First-principles data

Calculations on a 2D form of InGaS2 with PBE yield an EA of 4.5 eV.

With LDA, we obtain for a sheet of BiSbSe3 (+2.4% biaxial strain in its plane) (remark: doubtful) an EA of 5.6 eV.